We ran DFT-r2SCAN on a Zn atom (bonded to 4 O; 3.62 Å from the defect) at an O vacancy holding one H (charge -1; as H on metal; the missing O was bonded to 2 In and 1 Ga; nearest metals In at 1.9 Å, Ga at 1.9 Å, In at 2.4 Å, Zn at 2.6 Å and Zn at 3.3 Å) in amorphous In-Ga-Zn oxide (In:Ga:Zn = 2:1:3) (remark: such values missed their lab check; a learned potential made the glass; it may ionize in a larger cell; metals trap two of the electrons, and in HSE06 such forms are almost never as stable as charge +1) and found that its C_Q (e²qQ/h) of ⁶⁷Zn is 26.2 MHz and its asymmetry parameter η of the electric field gradient tensor is 0.31.

When a Zn atom (bonded to 4 O at 1.96 to 2.07 Å) in a-InZnO (In:Zn = 1:5) (sample 3, generated by quenching, no defect introduced) is calculated with LAK on r²SCAN geometries (remark: such values missed their lab check; a learned potential made the glass), the C_Q (e²qQ/h) of ⁶⁷Zn is 27.6 MHz.

When a Zn atom (bonded to 4 O; 2.54 Å from the defect) at interstitial H (charge +1; as a hydroxyl; nearest metals Zn at 2.3 Å, Zn at 2.5 Å, In at 2.6 Å, In at 2.9 Å and Zn at 2.9 Å) in a-InZnO (In:Zn = 1:3) is calculated with DFT-r2SCAN (remark: such values missed their lab check; a learned potential made the glass; includes a lasting rearrangement of the glass), the C_Q (e²qQ/h) of ⁶⁷Zn is -19.0 MHz and the asymmetry parameter η of the electric field gradient tensor is 0.53.

When a Zn atom (bonded to 4 O; 4.00 Å from the defect) at interstitial H (charge -1; as H on metal; nearest metals Ga at 1.6 Å, Ga at 2.3 Å, Ga at 2.5 Å, Ga at 2.7 Å and Ga at 3.0 Å) in amorphous InGaZnO_x (In/Ga/Zn molar ratio 2/3/1) is calculated with LAK on r²SCAN geometries (remark: such values missed their lab check; a learned potential made the glass; usually not the lowest form at this charge), the C_Q (e²qQ/h) of ⁶⁷Zn is 21.0 MHz.

When a Zn atom (bonded to 4 O; 3.82 Å from the defect) at an O vacancy holding one H (charge +1; as H on metal; the missing O was bonded to 1 Ga and 2 Zn; nearest metals Ga at 1.7 Å, Zn at 1.9 Å, Zn at 2.1 Å, Ga at 3.2 Å and Zn at 3.2 Å) in amorphous Ga-Zn oxide (Ga:Zn = 1:5) is calculated with LAK on r²SCAN geometries (remark: such values missed their lab check; a learned potential made the glass; the sign means little, as η is near 1), the C_Q (e²qQ/h) of ⁶⁷Zn is 25.3 MHz.

We ran LAK on r²SCAN geometries on a Zn atom (bonded to 4 O; 3.07 Å from the defect) at an O vacancy holding one H (charge +1; as H on metal; the missing O was bonded to 1 In and 3 Zn; nearest metals Zn at 2.0 Å, In at 2.2 Å, Zn at 2.3 Å, In at 3.0 Å and Zn at 3.1 Å) in amorphous In-Zn oxide (In:Zn = 1:1) (remark: such values missed their lab check; a learned potential made the glass; includes a lasting rearrangement of the glass) and found that its C_Q (e²qQ/h) of ⁶⁷Zn is -20.8 MHz.

We ran DFT-r2SCAN on a Zn atom (bonded to 4 O; 3.97 Å from the defect) at an O vacancy (charge 0; the missing O was bonded to 2 Ga and 1 Zn; nearest metals Zn at 1.6 Å, Ga at 1.7 Å, Ga at 2.3 Å, Ga at 2.8 Å and Zn at 3.7 Å) in amorphous InGaZnO_x (In/Ga/Zn molar ratio 1/2/1) (remark: such values missed their lab check; a learned potential made the glass) and found that its C_Q (e²qQ/h) of ⁶⁷Zn is 19.4 MHz and its asymmetry parameter η of the electric field gradient tensor is 0.64.

We ran HSE06 on r²SCAN geometries on a Zn atom (bonded to 4 O; to 5 O without the defect; 3.85 Å from the defect) at an O vacancy holding two H (charge +2; as one H on metal and a hydroxyl; the missing O was bonded to 3 Ga; nearest metals Ga at 1.6 Å, Ga at 2.6 Å, Ga at 3.0 Å, Ga at 3.3 Å and Ga at 3.3 Å) in a-GaZnO (Ga:Zn = 5:1) (remark: such values missed their lab check; a learned potential made the glass) and found that its C_Q (e²qQ/h) of ⁶⁷Zn is -11.8 MHz.